Calculated properties

the gas-phase reaction Rh(EtCp)(CO)2 → Rh(CO)2 + EtCp was studied in a collision-limit estimate on r2SCAN-D4//PBE0-D3(BJ) with Lindemann falloff (remark: not checked against measurements), where its log10 of an upper bound on the rate constant in s⁻¹ (300 °C, in 100 Pa of N2) equals -11.9.

Within r2SCAN meta-GGA, an O atom (bonded to 2 In and 1 Ga; 2.79 Å from the defect) at interstitial H (charge -1; as a hydroxyl; nearest metals Zn at 2.6 Å, Zn at 2.7 Å, Zn at 2.8 Å, In at 2.9 Å and In at 3.3 Å) in InGaZnO₄ quenched into the amorphous state at 270 K ps⁻¹ (remark: such values missed their lab check; a learned potential made the glass; metals trap two of the electrons, and in HSE06 such forms are almost never as stable as charge +1; includes a lasting rearrangement of the glass) is found to have a quadrupole coupling C_Q of ¹⁷O of 5.67 MHz and a field-gradient asymmetry η of 0.67.

The reaction N-H* + Ru(cymene)(chd) → N-Ru(cymene)(chd·H)* (Ru(cymene)(chd) = (1,3-cyclohexadiene)(p-cymene)ruthenium) at a full inhibitor layer of acetic acid (bound by AcOH + NH2* → C2H3O2* + NH3; 4.3 per nm²) on non-crystalline Si₃N₄ with 4.3 surface NH₂ and 4.3 surface NH per square nanometer (1.16 nm² supercell) was studied in r2SCAN+rVV10 (remark: not checked against measurements; a spectator ligand has slipped on or left its metal; its edge-sharing tetrahedra may be unusually reactive; one patch of a glass that a learned potential made; the slab has a lower form), where its transition-state energy (relative to the separated reactants) equals 2.02 eV, its activation barrier (from the adsorbed state) equals 2.97 eV, its shift of the transition-state energy by the inhibitor (inhibited less uninhibited surface, each at its best site) equals 1.38 eV and its reaction energy (from the separated reactants to the adsorbed products) equals 1.02 eV.

paired Y_Zr and V_O at the 180° DW on (010) in o-ZrO₂ (Pca2_1) (tetragonal mode flipped at the wall with zero polar-layer shift (local Pbca stacking), total defect charge +1, sites (0, 0, 0) and (-0.25, -0.25, -0.25) of the nonpolar prototype cell, 3-fold O site, areal pair density 1/(54 Å²)) was studied in LDA on r2SCAN+rVV10 geometries (remark: not checked against measurements; uncorrected for its images' field, which can attract the wall), where its binding energy to the wall (positive if they attract) equals -0.011 eV and its size of its energy difference between the two domains equals 0.730 eV.

Within ωB97X-D3(BJ), gaseous HfF3Cl⁺ (doublet, cation of: chlorotrifluorohafnium) is found to have a Hirshfeld charge on the Hf atom of 1.19 e, a Hirshfeld charge on each F atom of -0.20 e, a Hirshfeld charge on the Cl atom of 0.42 e, a Hirshfeld spin population on the Hf atom of 0.03, a Hirshfeld spin population on each F atom of 0.01 and a Hirshfeld spin population on the Cl atom of 0.96.

Within r2SCAN-D4//ωB97X-D3(BJ), the formation of the RhCl(NH₂)⁺/Cl⁻ ion pair in electron collisions with free RhCl₂(NH₂) molecules (remark: not checked against measurements; a ground state's spin is unsure) is found to have a thermochemical threshold energy at 0 K of 8.04 eV.

Within transition-state theory on r2SCAN+rVV10, the reaction Mo(PhEt)2 → Mo(PhEt)* + PhEt* (Mo(PhEt)2 = bis(ethylbenzene)molybdenum) on clean (111) facet of Pt (A = 1.07 nm², P = 10 Pa) (remark: this method missed its lab check on sticking probabilities; a by-product's leaving isn't counted; a structure isn't fully relaxed; crowded by its periodic images; from a constrained structure, not a true saddle; its electronic state is in doubt; the adsorbed molecule has a nearly broken bond; with estimated vibrations) is found to have a log10 of the net rate per site in s⁻¹, ignoring competing reactions (150 °C) of 3.5, a log10 of the net rate per site in s⁻¹, ignoring competing reactions (250 °C) of 3.8, a log10 of the net rate per site in s⁻¹, ignoring competing reactions (350 °C) of 3.8 and a log10 of the net rate per site in s⁻¹, ignoring competing reactions (450 °C) of 3.8.

Within ωB97M-V//r2SCAN+rVV10, the reaction [C2H3O2]* + HfCp(NMe2)3 → NMe2* + [C2H3O2]Hf(C5H5)(NMe2)2 (HfCp(NMe2)3 = (cyclopentadienyl)tris(dimethylamido)hafnium) at a full inhibitor layer of acetic acid (bound by AcOH + OH* → C2H3O2* + H2O; 3.4 per nm²) on amorphous SiO2 with 4.1 OH per nm² (1.45 nm² cell) (remark: not checked against measurements; one patch of a glass that a learned potential made; the slab has a lower form) is found to have a reaction energy (from the separated reactants to the adsorbed products) of -1.52 eV.